DFT results

β-Si3N4(0001) surface with 6.0 OH/nm² and 6.0 NH/nm², ordered monolayer of the silanetriol C12H28O3Si (O-H* + R-Si(OH)3 → O-Si(OH)2R* + H2O, R = dodecyl) by rev-vdW-DF2 (remark: this kind of calculation missed its lab check; the silanes aren't cross-linked) → packing density with the lowest energy per molecule (out of 2 and 4) 2.00 molecules/nm²
OH-terminated amorphous Al2O3 (7.2 OH nm⁻²), N atom (in C6H19AlN3; bonded to H, 2 C and Al; donating an H bond to O) of reacted Al(NMe2)3 (turned into C6H19AlN3 (with H from the slab, on Al and O)), at a coverage of 0.90/nm² by PBEsol ΔSCF on r2SCAN+rVV10 geometries (remark: its lab check passed, but had no case like this; one small patch, and a learned potential made the glass; the surface is metastable, as it has a lower form; other products may be lower) → core-level N 1s binding energy (from the vacuum level of the adsorbate-free surface, calibrated to one measured line) 405.95 eV
amorphous InGaZnO4 of low density (5.24 g/cm³), O atom (bonded to 2 In, 1 Ga and 1 Zn; 2.63 Å from the defect) at interstitial H (charge +1; as a hydroxyl; nearest metals Zn at 2.4 Å, In at 2.6 Å, Zn at 2.6 Å, Zn at 2.8 Å and In at 2.9 Å) by HSE06 on r2SCAN geometries (remark: such values missed their lab check; a learned potential made the glass) → quadrupole coupling C_Q of ¹⁷O 3.34 MHz
BAs (F-43m), twin lamella three spacings thick on (111), both faces together by LDA on r2SCAN geometries → step in an electron's potential energy across the fault (going towards the cation face) -0.056 eV
pristine Cu(111), one impact of a neutral 15 eV Ar atom, at normal incidence, aiming point 0.1 Å from the highest Cu atom, line of incidence 0.10 Å from surface Cu and 1.36 Å from Cu at a depth of 2.1 Å, substrate at 0 K, when the force on the projectile peaks by r2SCAN molecular dynamics (remark: one trajectory, not a mean) → force on the projectile 40.7 eV/Å, distance from the projectile to the nearest Cu atom 1.50 Å, depth of the projectile (below the host's highest atom, negative above it) -1.37 Å, kinetic energy of the projectile 1.26 eV
reaction Ru(Me-amd)2* → Ru(Me-amd)* + Me-amd* on Ru/Si-terminated CsCl-type RuSi(110), Me-amd: N,N'-dimethylacetamidinate by optB88-vdW//rev-vdW-DF2 (remark: the same calculation in rev-vdW-DF2 missed its lab check; the barrier may be far too high, as the path may not begin at the reactant's lowest pose) → activation barrier from the adsorbed reactant 1.04 eV
second transition state in the aqueous cleavage of the Ti-N bond of Ti(OH)3-NHTi(OH)3 (a cluster model of the oxidised surface of a nitride of Ti) by H2PO4⁻, 3 further explicit waters, etchant at 1 mol/L, a path on which the metal first binds the new group; at this point: Ti-N breaks by ωB97M-V/SMD//B3LYP-D4 → Ti-N Wiberg bond order (bond to the leaving group) 0.04, intrinsic atomic orbital charge on the central Ti 1.52 e, intrinsic atomic orbital charge on the leaving N -0.91 e
gaseous SnBrI3, name: bromotriiodotin by ωB97M-V without VV10//ωB97X-D3(BJ) → dipole moment 0.71 D
hydroxylated anatase TiO2(001) (4.7 nm⁻² terminal OH) with 6.2 nm⁻² adsorbed HCl, cell area 1.28 nm² by r2SCAN+rVV10 (remark: from a provisional projection) → mean ICOHP of the intact back bonds to O before the modification (surface Ti bonded to 1 Cl of the added atoms) -4.70 eV, mean ICOHP of the intact back bonds to O after the modification (surface Ti bonded to 1 Cl of the added atoms) -4.57 eV
amorphous In-Zn mixed oxide with a molar In-to-Zn ratio of 2:1, O atom (bonded to 3 In and 1 Zn; 3.61 Å from the defect) at interstitial H (charge -1; as H on metal; nearest metals Zn at 1.6 Å, In at 2.1 Å, In at 3.1 Å, In at 3.6 Å and Zn at 3.6 Å) by LAK on r2SCAN geometries (remark: such values missed their lab check; a learned potential made the glass; usually not the lowest form at this charge) → quadrupole coupling C_Q of ¹⁷O 3.29 MHz
model native oxide of Cu: Cu2O(100), bridging OH coverage 5.6 per nm², H2 adsorbed on a full inhibitor layer of acetylacetone (enol) (bound by Hacac + OH* → C5H7O2* + H2O; 2.8 per nm²), supercell area of 1.43 nm² by optB88-vdW//r2SCAN+rVV10 (remark: r2SCAN+rVV10 missed its lab check on layers' densities and losses) → molecular adsorption energy (negative if bound) -0.07 eV
single Ag adatom on a pseudomorphic Ag bilayer on the W(110) surface by PBEsol (remark: not checked against measurements; probably depends on the cell's size; the added element's arrangement is assumed) → hopping diffusion barrier in the easiest direction 0.278 eV
reaction H2O2 + GeHF2(SiH3) → H2O + GeHF2(OSiH3) in aqueous solution, pure water as a continuum only, non-dissociated solutes at 1 mol/L by PBE0-D3(BJ)/SMD//B3LYP-D4 (remark: checked against only a few measurements) → Gibbs energy of reaction at 25 °C -421.7 kJ/mol
C54-titanium disilicide, diffusion of Ti-site Nb via Ti vacancies, path: the lowest for long-range travel by PBEsol (remark: a rival form or path lies close; not checked against measurements) → lowest principal value of the saddle's elastic dipole less the ground state's orientation average (positive if it expands the crystal) -0.4 eV, middle principal value of the saddle's elastic dipole less the ground state's orientation average (positive if it expands the crystal) 8.8 eV, highest principal value of the saddle's elastic dipole less the ground state's orientation average (positive if it expands the crystal) 16.7 eV
alpha-quartz silica, Li_i–C_Si, charge -1, C1 symmetry, local vibrational mode: the 2nd highest of 3, an asymmetric O-C-O stretch, in a phonon gap by r2SCAN (remark: its lab check passed, but had no case like this) → harmonic wavenumber 1018 cm-1, harmonic wavenumber (¹³C in place of ¹²C at the defect's C) 999 cm-1
amorphous HfO2 with 6.7 OH per nm², HfCl4 adsorbed on a full inhibitor layer of ethanol (bound by EtOH + OH* → C2H5O* + H2O; 5.9 per nm²), 1.19 nm² cell, gas at 10 Pa by transition-state theory on ωB97M-V//r2SCAN+rVV10 (remark: not checked against measurements; one patch of a glass that a learned potential made; with estimated vibrations) → log10 of the equilibrium fractional coverage by the intact molecule, ignoring reactions (250 °C) -7.3
monoclinic Hf0.5Zr0.5O2, space group P21/c, doped with yttrium (6.25% of cation sites) and containing 1.56% compensating oxygen vacancies, on a (001) polar-phase template at +3% epitaxial strain, in its own energetically favored orientation, one Hf15Zr15Y2O63 quasirandom configuration by r2SCAN (remark: not checked against measurements) → mean static permittivity (at fixed strain) 19.1, static permittivity normal to the film (at fixed strain, with its long axis in the film's plane and its twofold axis in the film's plane) 20.6, mean optical permittivity 4.60, lowest principal static permittivity (at fixed strain) 16.7, middle principal static permittivity (at fixed strain) 19.9, highest principal static permittivity (at fixed strain) 20.7
CH2CHI adsorbed on Rh(111) by RPBE//rev-vdW-DF2 (remark: the same calculation in rev-vdW-DF2 missed its lab check on binding energies; some starts fell apart, so it may be short-lived) → harmonic free energy of adsorption at 10 Pa (200 °C) 0.51 eV, harmonic free energy of adsorption at 10 Pa (300 °C) 0.77 eV, harmonic free energy of adsorption at 10 Pa (400 °C) 1.04 eV
Si dangling bond back-bonded to two Si and one O near the Al2O3/Si(001) interface, 0.6 Å into the Si from interface 2, the lower (001) face of Si against Al2O3, total charge +1, reaction: Si-H + H on an anion → bare Si + H2 by HSE06 + transition-state theory with a kT/h prefactor (remark: one path at one site in one model; the reactants have a lower arrangement; this method missed its lab check) → log10 of the zero-point-corrected forward rate per second (at 125 °C) 9.1, log10 of the zero-point-corrected forward rate per second (at 400 °C) 10.9
pristine Mo(110), full inhibitor layer of C6H6 (bound by C6H6 → C6H5* + ½ H2), 1.54 nm² supercell, coverage of 2.6 molecules/nm² by optB88-vdW//r2SCAN+rVV10 (remark: r2SCAN+rVV10 missed its lab check on layers' densities and losses) → mean reaction energy per molecule -1.40 eV, reaction energy of putting back the most weakly held molecule -1.23 eV
C (Fd-3m), Cl on C's site, charge -1, spin 1, about C2v symmetry by PBEsol on HSE06 geometries (remark: such values missed their lab check; not corrected for spin contamination) → zero-field splitting D (spin-spin part only) 3581 MHz, size of the zero-field splitting E (spin-spin part only) 489 MHz
w-AlN with a 180° domain wall on (31-40), IDB* inversion domain boundary, kinks every 3½ unit cells, wall step by motion of these kinks, biaxial strain of -1% normal to the c axis by r2SCAN (remark: not checked against measurements) → wall energy 285.2 mJ/m², barrier for the whole wall to move one step 163.4 mJ/m², change in polarization across the wall 278.8 μC/cm²
silicon-I, Cr_Si, charge -1, spin 3/2, about C3v symmetry, nucleus: Si with 4 Si at 2.36 Å, 5.95 Å from the atom with the most spin, mean of 6 alike by PBEsol on HSE06 geometries (remark: the isotropic part lacks core polarization) → isotropic ²⁹Si hyperfine coupling a 0.59 MHz, axial ²⁹Si hyperfine coupling b (A∥ = a + 2b) 0.29 MHz
alpha-aluminum fluoride (R-3c) by optB88-vdW//rev-vdW-DF2 (remark: not checked against measurements) → harmonic enthalpy of formation at 298 K (from solid Al and F2 gas at 1 bar) -3.767 eV/atom
non-crystalline In–Ga–Zn oxide with [In]:[Ga]:[Zn] = 1:1:4, O atom (neighbours Zn at 1.92 Å (which has 4 O), Zn at 2.00 Å (4 O), Zn at 2.01 Å (4 O), Zn at 2.05 Å (4 O); 2.42 Å from the defect) at an O vacancy (charge +2; the missing O was bonded to 1 Ga and 3 Zn; nearest metals Zn at 2.2 Å, Zn at 2.4 Å, Ga at 2.4 Å, Zn at 2.6 Å and Ga at 3.1 Å) by HSE06 ΔSCF on r2SCAN geometries (remark: not checked against measurements; a learned potential made the glass; without the cell's charged background, about 0.2 eV higher per unit of positive charge) → core-level O 1s binding-energy shift (relative to its element's mean in the defect-free film) 0.53 eV
non-crystalline In–Ga–Zn oxide with [In]:[Ga]:[Zn] = 3:1:2, In atom (bonded to 5 O at 2.07 to 2.21 Å), sample 1, generated by quenching, no defect introduced by HSE06 on r2SCAN geometries (remark: such values missed their lab check, which had only other elements; a learned potential made the glass) → quadrupole coupling C_Q of ¹¹⁵In -145 MHz
initially unpassivated NiAl(110) with bromine adsorbed to an areal density of 8.7 atoms/nm², reaction 1/2 Br2(g) → Br(surface), cell area 0.92 nm² by r2SCAN+rVV10 (remark: this method missed its lab check) → mean reaction energy (from zero up to this coverage) -1.90 eV, mean reaction energy (from 4.3 per nm² up to this coverage) -1.84 eV
Ar + Rh system (two neutral atoms in free space), lowest electronic state found, classical scattering, repulsive part of the potential, vs. center-of-mass energy by scalar-relativistic ωB97M-V (remark: not checked against measurements) → momentum-transfer cross section (at 100 eV) 3.86 Å², momentum-transfer cross section (at 300 eV) 2.39 Å², momentum-transfer cross section (at 1000 eV) 1.29 Å², momentum-transfer cross section (at 3000 eV) 0.629 Å²
amorphous In-Ga-Zn oxide (In:Ga:Zn = 5:1:6), O atom (bonded to 2 In and 2 Zn; 2.78 Å from the defect) at an O vacancy holding one H (charge -1; as H on metal; the missing O was bonded to 1 In, 1 Ga and 2 Zn; nearest metals Zn at 2.0 Å, In at 2.1 Å, Zn at 2.3 Å, Ga at 2.4 Å and Zn at 2.9 Å) by HSE06 on r2SCAN geometries (remark: such values missed their lab check; a learned potential made the glass; it may ionize in a larger cell; metals trap two of the electrons, and in HSE06 such forms are almost never as stable as charge +1) → quadrupole coupling C_Q of ¹⁷O 1.84 MHz
*Mo(HBr)(NH2)Br3 → *Mo(NH2)Br3 + *HBr on β-Mo2N(001) (Mo/N-terminated) by RPBE//rev-vdW-DF2 → activation barrier from the adsorbed reactant 0.03 eV
hexagonal cadmium selenide, Mo_i by HSE06 → distance from the Mo atom to its nearest neighbour, Se (charge +3) 2.72 Å, distance from the Mo atom to its nearest neighbour, Se (charge +2) 2.74 Å, distance from the Mo atom to its nearest neighbour, Se (charge +1) 2.84 Å
zincblende silicon carbide, Li_C by HSE06 (remark: a charge may not be stable) → emission width at 300 K (hole capture at charge +2) 0.42 eV